DFT results

1. K2Mn4O9 in P42/m, no. 84: r2SCAN highest spin magnetic moment among all atomic sites 2.730 Bohr magnetons
2. manganese aluminate spinel, -0.8% biaxial strain in the (001) plane: PBEsol highest spin magnetic moment among all atomic sites 3.807 Bohr magnetons, energy relative to the unstrained structure 1.052 meV per atom, mean biaxial stress (tension positive) -2.089 GPa [observed: unstrained MnAl2O4 (spinel, Fd-3m): ordered moment = 3.3 μB (for Mn, neutron diffraction)]